compound; case; method; remark; result
IrTe2 on AlGaAs2(110); -; r2SCAN with HSE06 band edges; this method failed its lab check; "φBn 0.95 eV; φBp 0.79 eV"
amorphous TiZrO4 on Ge; -; r²SCAN; "a learned potential made the glass; this method failed its lab check"; "mass density of the insulator 4.289 g/cm^3; insulator ε∞ 4.565"
SrCu2O2 (100) (I41/amd) on top of MgPdF6 (01-12) (R-3); -; r2SCAN+rVV10; -; "work per unit area to separate the interface into two free surfaces 1.92 J/m2; shortest nearest-neighbour distance across the interface 1.90 Å; interface dipole (ID) -3.70 eV"
Sb (0001) in contact with Mg-terminated cubic perovskite-type KMgF3 (001); -; r2SCAN+rVV10; this method failed a lab check: a work of adhesion's change between two substrates; "reversible work per unit area to separate the interface into two free surfaces 0.24 J/m2; effective work of adhesion min(W_sep, 2γ_metal) 0.24 J/m2; contact angle θ 101 degrees"
B substituting for Si at the C49-TiSi2(131)/Si(111) interface; areal density 1.3 × 10¹⁴ cm⁻²; r²SCAN; "another sort of site lies lower; an idealized interface; this method failed its lab check"; segregation-profile energy at the Si site in the bulk-like region of C49-TiSi2, zero at the main interface site 0.01 eV
Fd-3m La2Hf2O7(110) on Fm-3m Al(110); -; r2SCAN+rVV10; this method missed its lab check; "bulk static dielectric constant of the film material along the film normal 24.9; high-frequency relative permittivity ε∞ of the film's bulk crystal along the interface normal 4.33"
Ti (10-11)/1L GaS junction; -; r2SCAN+rVV10 with HSE06 band edges; "the sheet didn't stay whole; this method failed a lab check: a barrier's change between two contacts, against spectra"; "φBn 1.631 eV; φBp 1.644 eV"
Si2N2O (110) (Cmc21) on top of Ag2O3 (010) (Fdd2); -; r2SCAN+rVV10; -; "work per unit area to separate the interface into two free surfaces 3.02 J/m2; shortest nearest-neighbour distance across the interface 1.25 Å; interface dipole (ID) -0.24 eV"